DFT results

Formula  Space group  Case  Theory  Remark  Result
O vacancy near the interface of amorphous SiO2 on monolayer MoS2  -  7.5 Å into the amorphous SiO2 from interface 1, at a site bonded to 2 Si  HISS  one site in one model; includes a wider rearrangement of the stack; not converged with the cell's size; the same calculation in HSE06 missed its lab check  effective U for charge state +1 -2.56 eV
hexagonal La2O3  P-3m1  N on O's site next to Sr on La's site, charge +3, spin 1/2, on the O site with 4 La at a mean 2.39 Å, about C1 symmetry, nucleus: N with 2 O at 1.35 Å, 1 Sr at 2.66 Å and 3 La at 2.68 to 3.29 Å, part of the defect and with the most spin  HSE06  -  p contribution to the site's PAW-sphere spin magnetisation 0.413 electrons
1L-MoS2 after adsorption of 8.6 F/nm²  -  1.40 nm² cell  r2SCAN+rVV10  a rebuilt layer, which a real surface needn't reach  average backbond length to S before the modification for surface Mo bound to 1 of the added F (intact backbonds only) 2.403 angstrom; mean Mo–S back-bond length after modification, intact back bonds of surface Mo bonded to 1 added F 2.401 angstrom
hydroxylated β-Ga2O3(010) surface with 5.8 terminal and 5.8 bridging OH groups per nm²  -  surface Ga atom (bonded to 5 O, and to O of the adsorbate; 1.8 Å below the adsorbate-free surface's top heavy atom) beside the adsorbed product of the step O-GaMe2* + N2O → O-GaMe(OMe)* + N2 (earlier: GaMe3 binds at O-H and loses Me as CH4), coverage 0.73 per nm²  r2SCAN ΔSCF on r2SCAN+rVV10 geometries  its lab check passed, but had no case like this; the product may have lower forms  Ga 2p3/2 binding energy shift relative to the substrate peak -0.15 eV; Ga 2p3/2 initial-state shift vs. the substrate line -0.36 eV; final-state (screening) contribution to the Ga 2p3/2 binding energy shift from the substrate line 0.21 eV
Ta(CH3O)4(HCHO) + HF abstraction channel of the gas-phase F + Ta(CH3O)5 reaction  -  -  transition-state theory with Eckart tunneling on r2SCAN-D4//ωB97X-D3(BJ)  not checked against measurements; in ωB97M-V at 300 °C it's limited by collisions, so only an upper bound; overstated, as the saddle lies below the reactants  log10 k at 100 °C (high-pressure limit, k in cm³ molecule⁻¹ s⁻¹) -9.3; log10 k at 200 °C (high-pressure limit, k in cm³ molecule⁻¹ s⁻¹) -9.2; log10 k at 300 °C (high-pressure limit, k in cm³ molecule⁻¹ s⁻¹) -9.2; log10 k at 400 °C (high-pressure limit, k in cm³ molecule⁻¹ s⁻¹) -9.2
amorphous phase of In-Ga-Zn-O with 4:1:1 cation stoichiometry  -  O atom (bonded to 4 In; to 3 In without the defect; 3.32 Å from the defect) at an O vacancy holding one H (charge -1; as H on metal; the missing O was bonded to 4 In; nearest metals In at 1.6 Å, In at 2.0 Å, In at 2.3 Å, In at 2.7 Å and In at 3.8 Å)  r²SCAN  not checked against measurements; a learned potential made the glass; it may ionize in a larger cell; metals trap two of the electrons, and in HSE06 such forms are almost never as stable as charge +1; without the cell's charged background, about 0.2 eV higher per unit of positive charge; with the core hole its sign may differ  O 1s binding energy shift without final-state effects, relative to the O average in the defect-free film -0.04 eV; initial-state oxygen 1s core-electron binding energy minus that of the same atom without the defect -0.14 eV
gas-phase silylation Cu(iPr-amd) + SiHCl3 → Cu(SiCl3) + HiPr-amd  -  HiPr-amd: N,N'-diisopropylacetamidine, iPr-amd: N,N'-diisopropylacetamidinate  r2SCAN-D4//ωB97X-D3(BJ)  not checked against measurements; the saddle lies below the separated products  activation enthalpy at 298 K relative to the separated reactants on the singlet surface -71.3 kJ mol⁻¹
wurtzite AlN  P63mc  Ga on Al's site next to a vacancy of Al, charge -1, spin 1, about C1 symmetry, nucleus: N with 3 Al at 1.80 to 1.82 Å, 3.45 Å from the atom with the most spin  DD-PBE0 on HSE06 geometries  -  ¹⁴N isotropic hyperfine coupling constant 3.36 MHz; nitrogen-14 anisotropic hyperfine parameter (A∥ − a)/2 2.27 MHz; ¹⁴N nuclear quadrupole coupling constant 0.35 MHz; Voronoi spin population of the atom 0.093 electrons